Ta2MoSi2C5 (space group P3m1), Si-site B (site 1 of 2), 1 in every 8 substituted / HSE06 / N(E) within ~0.4 eV of E_F 0.338 states/eV per atom
LaY3Au4Ge4 (space group C2/m) / r2SCAN / density 9.337 g/cc / average nearest-neighbor distance 2.734 angstrom / lattice parameter a 17.52 angstrom / length of lattice vector b 4.397 angstrom / unit cell dimension c 7.605 angstrom / interaxial angle β in the conventional cell 115.7 deg
Ru2Cl5I (space group Amm2), neutral Cl vacancy (site 2 of 3), 32-atom cell / r2SCAN+SOC / N(E) within ~0.4 eV of E_F 0.660 states/eV per atom
Co3Cu2Al8 (space group Cmmm) / PBEsol / wavenumber of the lowest-lying optical phonon at the Brillouin zone centre (negative if imaginary) 107.4 cm^-1
IrGe2 (space group Fm-3m), neutral missing Ir atom, calculated in a cell of 24 atoms / mBEEF / N(E) within ~0.4 eV of E_F 0.443 states/eV per atom
Hf2Ni (1 0 0) surface (space group I4/mcm), 9.5 Å thick film / LDA / N(E) within ~0.2 eV of E_F 1.446 states/eV per atom
HgZnSe2 (space group Cm) / HSE06 / heat of formation -0.58 eV/atom
LaCuNiGe2 (1 0 0) surface (space group I-4m2), 8.3 Å thick film / WC / E_vac − E_F 3.64 eV
Sn3Se4 (1 1 0) surface (space group C2/m), 11.5 Å thick film / r2SCAN+D3(BJ)-ATM / CBM depth below vacuum 4.87 eV
Ti3IrCo2 (space group P-3m1) / PBEsol / magnetic moment per atom 0.40 Bohr magnetons per atom
Y5RuAg4 (1 1 0) surface (space group P4/mmm), 9.9 Å thick film / r2SCAN / E_vac − E_F 3.37 eV
Hf3TaRu4 (space group P4/mmm), neutral missing Ta atom, calculated in a cell of 32 atoms / PBEsol / N(E) within ~0.4 eV of E_F 0.267 states/eV per atom
LaRh4Sn6 (0 0 1) surface (space group I-42m), 9.6 Å thick film / HSE06 / E_vac − E_F 4.53 eV
Pb7Bi4Se13 (space group P-1), neutral Se on the Bi site (site 1 of 2), calculated in a cell of 48 atoms / r2SCAN+rVV10 (remark: doubtful) / net magnetic moment of the simulation cell (spin only) 0.111 μB / maximum local spin moment 0.027 μB
ZrPd6Au2 (1 0 0) surface (space group C2/m), 8.4 Å thick film / BLYP / E_vac − E_F 4.34 eV
KIBr2 (space group R-3m) / SCAN / m_e* 0.73 mₑ
NiPd7Cu4Sn4 (space group P-43m) / PBEsol / N(E) within ~0.4 eV of E_F 0.435 states/eV per atom
FeCo4Pt (space group P6/mmm) / PBEsol / wavenumber of the lowest-lying optical phonon at the Brillouin zone centre (negative if imaginary) 101.1 cm^-1
Cu2I3 (space group Cc) / r2SCAN / lattice parameter a 7.253 angstrom / length of lattice vector b 12.59 angstrom / unit cell dimension c 7.187 angstrom / density 5.433 g/cc / average nearest-neighbor distance 2.554 angstrom / interaxial angle β in the conventional cell 108.9 deg
Ti3ZrO8 (space group I-42m) / PBEsol+U / cell volume per atom 10.2 Å3/atom
Mg2NbIr (space group F-43m) / PBEsol / cell volume per atom 16.2 Å3/atom
NbPd3Zn2 (1 1 0) surface (space group P4/mmm), 8.0 Å thick film / r2SCAN / N(E) within ~0.2 eV of E_F 0.537 states/eV per atom
RbLiCl2 (1 0 0) surface (space group Cmcm), 6.1 Å thick film / r2SCAN / VBM depth below vacuum 6.39 eV
Sc2MnS4 (space group C2/m), N substituting for S (4-fold site), 1 in 16 / r2SCAN / substitution energy E_sub 2.28 eV
MnCoB2 (space group Pmc2_1), Mn-site Cr, 25% Cr substitution / PBEsol+DMFT / maximum PM-phase persistent d-shell moment 0.864 μB / largest instantaneous d-shell magnetic moment 2.076 μB
Y6Co3Pd2AuC3 (space group C2/m) / PBEsol / heat of formation -0.59 eV/atom
FeIr2Ni8 (space group C2/m) / PBEsol+DMFT / calculated energy gap 0.00 eV
Nb10Mo (space group C2/m), neutral missing Nb atom (site 4 of 5), 33-atom host supercell, Nb-rich regime / r2SCAN / energy of formation 3.31 eV
lead(II,IV) oxide (space group Pbam), Pb-site Ge (site 2 of 2), 1 in every 12 substituted / LDA / substitution energy E_sub 0.06 eV
SrCa5Se6 (0 1 0) surface (space group C2/m), 12.6 Å thick film / r2SCAN / VBM depth below vacuum 4.63 eV
antiperovskite Sr3SnO (space group Pm-3m), O-site F, 1 in every 7 substituted / PBEsol / substitution energy E_sub 0.60 eV
InGa5AlSb7 (space group Cm), neutral missing Sb atom (site 5 of 7), 42-atom supercell, referenced to the pure elements / LDA (remark: doubtful: it includes the strain energy of another functional's geometry) / energy of formation 2.16 eV